We ran hybrid DFT (HSE06) on tetragonal LaVO4 in I41/amd and found that its calculated least direct gap is 4.61 eV.

We ran r²SCANh on Ca5Ge3O11 in P-1 and found that its calculated least direct gap is 5.01 eV, its density is 3.82 g/cm³ and its energy above competing phases is 11 meV/atom.

We ran hybrid DFT (HSE06) on Sr3Ga3TaSi2O14 in P321 and found that its calculated least direct gap is 5.90 eV, its calculated band gap with spin-orbit coupling is 5.80 eV, its density is 5.08 g/cm³ and its energy above competing phases is -14 meV/atom. As measured, Sr3Ga3TaSi2O14 (P321) has a density of 5.12 g/cm³ (langasite type, single crystal, 298 K).

When La2Bi2Ti3O12 in I4/mmm is calculated with hybrid DFT (HSE06), the calculated least direct gap is 3.82 eV.

When orthorhombic Bi2SeS2 in Pnma, No. 62 is calculated with hybrid DFT (HSE06), the calculated least direct gap is 1.94 eV, the calculated band gap with spin-orbit coupling is 1.36 eV, the density is 6.64 g/cm³ and the energy above competing phases is 6 meV/atom.

We ran r²SCANh on orthorhombic La3AlO6 in Cmc2_1, No. 36 and found that its calculated least direct gap is 5.63 eV, its density is 5.79 g/cm³ and its energy above competing phases is 24 meV/atom.

We ran hybrid DFT (HSE06) on thortveitite-type Sc2Ge2O7 in C2/m, No. 12 and found that its calculated least direct gap is 6.40 eV.

When stannite-type CuZn2InSe4 is calculated with hybrid DFT (HSE06), the calculated least direct gap is 1.48 eV.

We ran r²SCAN+U on tetragonal GeV3O9 in I4cm, No. 108 and found that its calculated least direct gap is 1.38 eV and its calculated band gap with spin-orbit coupling is 1.34 eV.

We ran hybrid DFT (HSE06) on monoclinic BaBi2O4 in C2/m, No. 12 and found that its calculated least direct gap is 4.05 eV, its calculated band gap with spin-orbit coupling is 3.91 eV, its density is 6.49 g/cm³ and its energy above competing phases is -35 meV/atom.

When Sr4GeP4 in P-43n is calculated with hybrid DFT (HSE06), the calculated least direct gap is 1.75 eV and the calculated band gap with spin-orbit coupling is 1.72 eV.

When Mn4O7 in P-1 is calculated with hybrid DFT (HSE06), the calculated least direct gap is 2.39 eV.

When orthorhombic Y3BiO7 in Cmcm, No. 63 is calculated with hybrid DFT (HSE06), the calculated least direct gap is 3.34 eV, the density is 6.48 g/cm³ and the energy above competing phases is 11 meV/atom.

When tetragonal Cu4TiTe4 in I-42m, No. 121 is calculated with hybrid DFT (HSE06), the calculated least direct gap is 1.84 eV.

When monoclinic IrV3O9 in C2/c, No. 15 is calculated with hybrid DFT (HSE06), the calculated least direct gap is 1.71 eV.

When monoclinic Al2Te4O11 in P2_1/c, No. 14 is calculated with hybrid DFT (HSE06), the calculated least direct gap is 4.17 eV, the calculated band gap with spin-orbit coupling is 4.01 eV, the density is 5.02 g/cm³ and the energy above competing phases is 0 meV/atom.

We ran r²SCAN+U on tetragonal Li2MnF6 in P4_2/mnm, No. 136 and found that its calculated least direct gap is 3.60 eV.

When yavapaiite-type BaGe(PO4)2 in C2/m, No. 12 is calculated with r²SCAN+U, the calculated least direct gap is 5.42 eV.

When Mg3SeS2 in Cc is calculated with hybrid DFT (HSE06), the calculated least direct gap is 4.14 eV.

We ran hybrid DFT (HSE06) on monoclinic AsIO5 in Cc, No. 9 and found that its calculated least direct gap is 3.95 eV, its density is 4.26 g/cm³ and its energy above competing phases is 38 meV/atom.

When monoclinic Sn3O4 in P2_1/c, No. 14 is calculated with hybrid DFT (HSE06), the calculated least direct gap is 2.82 eV, the density is 5.91 g/cm³ and the energy above competing phases is 14 meV/atom.

When CsTlO2 in P63/mmc is calculated with hybrid DFT (HSE06), the calculated least direct gap is 2.24 eV.

We ran hybrid DFT (HSE06) on triclinic Hf3SnO8 in P1, No. 1 and found that its calculated least direct gap is 5.37 eV and its calculated band gap with spin-orbit coupling is 5.35 eV.

We ran hybrid DFT (HSE06) on orthorhombic GdMgScO4 in Pnma, No. 62 and found that its calculated least direct gap is 4.66 eV and its calculated band gap with spin-orbit coupling is 4.65 eV.

We ran hybrid DFT (HSE06) on orthorhombic Cd2ZnTe3 in Imm2, No. 44 and found that its calculated least direct gap is 1.73 eV.

We ran hybrid DFT (HSE06) on monoclinic Ca2B6O11 in P2_1/c, No. 14 and found that its calculated least direct gap is 7.56 eV.

When tetragonal Ba2AsCl in I4_1/amd, No. 141 is calculated with HSEsol, the calculated least direct gap is 1.07 eV, the calculated band gap with spin-orbit coupling is 1.00 eV, the density is 4.54 g/cm³ and the energy above competing phases is -17 meV/atom.

When HgCd3Te4 in P-43m is calculated with r²SCAN+rVV10, the calculated least direct gap is 0.71 eV. Experimentally, Cd0.75Hg0.25Te (alloy, F-43m) has an optical gap of 1.03 eV (film, electrodeposited, annealed at 300 C, optical absorption).

When Cd4BeSe5 in I-4 is calculated with hybrid DFT (HSE06), the calculated least direct gap is 1.93 eV.

We ran r²SCAN0 on ScGaO3 in C2/m and found that its calculated least direct gap is 6.60 eV, its calculated band gap with spin-orbit coupling is 6.60 eV, its density is 4.66 g/cm³ and its energy above competing phases is -4 meV/atom.

When chalcopyrite MgSnAs2 is calculated with HSEsol, the calculated least direct gap is 1.28 eV, the calculated band gap with spin-orbit coupling is 1.19 eV, the density is 4.50 g/cm³ and the energy above competing phases is -25 meV/atom.

When Hf2(CN2)N2 in P-3m1 is calculated with hybrid DFT (HSE06), the calculated least direct gap is 3.90 eV.